r²SCAN+rVV10 gives a gain peak (mostly the symmetric C-H stretch of CH2 bonded to C and S) in the infrared difference spectrum (after less before, reacting groups only, field normal to the surface, 20 cm-1 line width) of the step OH* + EtSH → SEt* + H2O on hydroxylated m-HfO2(-111) (2.3 terminal OH and 2.3 μ-OH per nm²) (simulation cell of 1.3 nm²) (remark: such values missed their lab check in r2SCAN+rVV10; the product may have lower forms) a harmonic wavenumber of 3041 cm-1. r²SCAN+rVV10 predicts that a loss peak (mostly the bend of NH bonded to two Si) in the infrared difference spectrum (after less before, reacting groups only, field normal to the surface, 20 cm-1 line width) of the step N-H* + SiMe2(NMe2)2 → N-SiMe2(NMe2)* + HNMe2 on β-Si3N4(0001) with 6.0 NH2 and 6.0 NH per nm² (1.5 nm² cell) (remark: such values missed their lab check in r2SCAN+rVV10; the product may have lower forms) has a harmonic wavenumber of 1213 cm-1. rev-vdW-DF2 gives the band of the torsion of OH bonded to Si (the higher in wavenumber of 2 such; one mode per cell) at the reacting site after the step O-Hf(C5H5)(NMe2)2* → O-HfH(C5H5)(NMe2)* + MeN=CH2 (earlier: HfCp(NMe2)3 binds at O-H and loses NMe2 as HNMe2) on hydroxylated (101) face of α-cristobalite SiO2 with 4.9 OH nm⁻² present as single silanols (simulation cell of 1.6 nm²) (remark: such values missed their lab check in r2SCAN+rVV10; the product may have lower forms; less sure, as it couples to atoms that were held) a harmonic wavenumber of 560 cm-1. DFT-HSE06 gives a H interstitial defect complexed with an O interstitial defect in diamond-cubic germanium (at the measured lattice, charge +1, C2 symmetry, local vibrational mode: the 2nd highest of 5, a bend or wag of H across its bond to O) a harmonic wavenumber (64-site cell, one k-point) of 1115 cm-1. PBEsol at r²SCAN's lattice predicts that a N dopant on an O site complexed with an In monovacancy in monoclinic indium gallium zinc oxide (space group No. 10) (Ga and Zn ordered in rows, charge +2, C1 symmetry, local vibrational mode: the 3rd highest of 3) (remark: its lab check passed, but had no case like this) has a harmonic wavenumber of 839 cm-1. rev-vdW-DF2 gives the band of the twist of CH2 bonded to C and N (3 modes per cell) at the reacting site after the step Si-H* + Hf(NEtMe)4 → Si-Hf(NEtMe)3* + HNEtMe on H-terminated Si(111) (one H per surface Si atom) (simulation cell of 1.2 nm²) (remark: the product may have lower forms) a harmonic wavenumber (intensity-weighted mean) of 1291 cm-1. ωB97X-D3(BJ) gives gaseous YCl2I⁺ (doublet, cation of: dichloroiodoyttrium) a harmonic wavenumber (mode 1 of 6 in ascending order) of 44 cm-1, a harmonic wavenumber (mode 2 of 6 in ascending order) of 72 cm-1, a harmonic wavenumber (mode 3 of 6 in ascending order) of 109 cm-1, a harmonic wavenumber (mode 4 of 6 in ascending order) of 187 cm-1, a harmonic wavenumber (mode 5 of 6 in ascending order) of 374 cm-1 and a harmonic wavenumber (mode 6 of 6 in ascending order) of 430 cm-1. ωB97X-D3(BJ) gives gaseous SbHF (name: fluorohydridoantimony) a harmonic wavenumber (mode 1 of 3 in ascending order) of 617 cm-1, a harmonic wavenumber (mode 2 of 3 in ascending order) of 680 cm-1 and a harmonic wavenumber (mode 3 of 3 in ascending order) of 1983 cm-1. DFT-r2SCAN predicts that P on Ga's site in β-Ga2O3 (space group C2/m) (charge +2, at a 4-fold site of Ga, Cs symmetry, local vibrational mode: the 4th highest of 4, mostly of atoms other than the defect's P) (remark: its lab check passed, but had no case like this) has a harmonic wavenumber of 911 cm-1. rev-vdW-DF2 predicts that the band of the skeletal bend at C bonded to two C and N (mixed with the skeletal bend at CH bonded to two C and Ru; the 3rd highest in wavenumber of 3 such; one mode per cell) at the reacting site after the step aniline → NHPh* + H* (aniline dissociates at a bond to H) on uncovered (0001) face of ruthenium (simulation cell of 1.0 nm²) (remark: such values missed their lab check in r2SCAN+rVV10; the product may have lower forms) has a harmonic wavenumber of 394 cm-1. rev-vdW-DF2 predicts that the band of the Ge-H stretch of GeH bonded to two Ge and Si (one mode per cell) at the reacting site before the step Si-H* + Hf(NMe2)4 → Si-Hf(NMe2)3* + HNMe2 on H-saturated Si0.5Ge0.5(100)-(2×1) with one H per dimerized surface atom (simulation cell of 1.2 nm²) (remark: one random arrangement of the alloy) has a harmonic wavenumber of 1969 cm-1. PBEsol at r²SCAN's lattice gives an Al dopant on an In site complexed with a C dopant on an O site in bixbyite indium sesquioxide (space group No. 206) (charge +4, C1 symmetry, local vibrational mode: the 2nd highest of 7 found about its light atoms, mainly a stretch of O-C) (remark: its lab check passed, but had no case like this; further local modes may be missing) a harmonic wavenumber of 1397 cm-1.